DFT results

Formula & Space group & Theory & Result \\
\hline
YCu2Ge2 & I4/mmm & r2SCAN meta-GGA & rms displacement at 298 K (Y, c) 0.090 Å; rms displacement at 298 K (Y, perpendicular to c) 0.074 Å; rms displacement at 298 K (Cu, c) 0.092 Å; rms displacement at 298 K (Cu, perpendicular to c) 0.099 Å; rms displacement at 298 K (Ge, c) 0.079 Å; rms displacement at 298 K (Ge, perpendicular to c) 0.084 Å \\
Ca2AlWO6 & P2_1/c, no. 14 & r2SCAN+U & rms displacement at 298 K (Ca, a) 0.078 Å; rms displacement at 298 K (Ca, b) 0.084 Å; rms displacement at 298 K (Ca, c) 0.078 Å; rms displacement at 298 K (Al, a) 0.059 Å; rms displacement at 298 K (Al, b) 0.062 Å; rms displacement at 298 K (Al, c) 0.058 Å \\
ordered CuGa0.5Al0.5S2 & I-42m, no. 121 & r2SCAN meta-GGA & rms displacement at 298 K (S, c) 0.085 Å; rms displacement at 298 K (S, perpendicular to c) 0.088 Å \\
Sm3FeAlS7 & P6_3, no. 173 & r2SCAN meta-GGA & rms displacement at 298 K (Sm, c) 0.095 Å; rms displacement at 298 K (Sm, perpendicular to c) 0.092 Å; rms displacement at 298 K (Fe, c) 0.096 Å; rms displacement at 298 K (Fe, perpendicular to c) 0.114 Å; rms displacement at 298 K (Al, c) 0.079 Å; rms displacement at 298 K (Al, perpendicular to c) 0.094 Å \\
CuZnP2O7 & P-1, no. 2 & r2SCAN meta-GGA & rms displacement at 298 K (Cu, a) 0.069 Å; rms displacement at 298 K (Cu, b) 0.075 Å; rms displacement at 298 K (Cu, c) 0.109 Å; rms displacement at 298 K (Zn, a) 0.088 Å; rms displacement at 298 K (Zn, b) 0.082 Å; rms displacement at 298 K (Zn, c) 0.100 Å \\
GaNbO4 & C2/m, no. 12 & r2SCAN meta-GGA & rms displacement at 298 K (Ga, a) 0.072 Å; rms displacement at 298 K (Ga, b) 0.065 Å; rms displacement at 298 K (Ga, c) 0.065 Å; rms displacement at 298 K (Nb, a) 0.066 Å; rms displacement at 298 K (Nb, b) 0.056 Å; rms displacement at 298 K (Nb, c) 0.060 Å \\
CaLaBiFeO6 & Pc, no. 7 & r2SCAN+U & rms displacement at 298 K (O, a) 0.093 Å; rms displacement at 298 K (O, b) 0.094 Å; rms displacement at 298 K (O, c) 0.097 Å \\
BaIn2P2 & P6_3/mmc, no. 194 & r2SCAN+rVV10 & rms displacement at 298 K (Ba, c) 0.105 Å; rms displacement at 298 K (Ba, perpendicular to c) 0.094 Å; rms displacement at 298 K (In, c) 0.091 Å; rms displacement at 298 K (In, perpendicular to c) 0.101 Å; rms displacement at 298 K (P, c) 0.097 Å; rms displacement at 298 K (P, perpendicular to c) 0.088 Å \\
BaLa2CoS5 & I4/mcm, no. 140 & r2SCAN meta-GGA & rms displacement at 298 K (Ba, c) 0.109 Å; rms displacement at 298 K (Ba, perpendicular to c) 0.115 Å; rms displacement at 298 K (La, c) 0.092 Å; rms displacement at 298 K (La, perpendicular to c) 0.083 Å; rms displacement at 298 K (Co, c) 0.075 Å; rms displacement at 298 K (Co, perpendicular to c) 0.097 Å \\
CsBaPS4 & Pnma, no. 62 & r2SCAN+rVV10 & rms displacement at 298 K (P, a) 0.118 Å; rms displacement at 298 K (P, b) 0.105 Å; rms displacement at 298 K (P, c) 0.111 Å; rms displacement at 298 K (S, a) 0.140 Å; rms displacement at 298 K (S, b) 0.131 Å; rms displacement at 298 K (S, c) 0.129 Å \\
Rb2Te2 & Pbam, no. 55 & r2SCAN+rVV10 & rms displacement at 298 K (Rb, a) 0.158 Å; rms displacement at 298 K (Rb, b) 0.154 Å; rms displacement at 298 K (Rb, c) 0.163 Å; rms displacement at 298 K (Te, a) 0.159 Å; rms displacement at 298 K (Te, b) 0.147 Å; rms displacement at 298 K (Te, c) 0.134 Å \\
Cs2CeBr4Cl2 & C2/m, no. 12 & r2SCAN+rVV10 & rms displacement at 298 K (Cs, a) 0.170 Å; rms displacement at 298 K (Cs, b) 0.189 Å; rms displacement at 298 K (Cs, c) 0.181 Å; rms displacement at 298 K (Ce, a) 0.128 Å; rms displacement at 298 K (Ce, b) 0.126 Å; rms displacement at 298 K (Ce, c) 0.148 Å \\